r²SCAN+rVV10 gives a neutral Sc atom on Ga's site in GaN (0001) growth surface, 2×2, with N adatoms and H surface coverage (cell cross-section 1.05 nm² parallel to the surface) a mean length of the Sc atom's bonds to the host (in the top atomic layer (a covered site)) of 2.04 Å, a mean length of the Sc atom's bonds to the host (in the top atomic layer (a site that bears an adatom)) of 2.12 Å, a mean length of the Sc atom's bonds to the host (in the third atomic layer) of 2.13 Å and a mean length of the Sc atom's bonds to the host (in the fifth atomic layer) of 2.06 Å.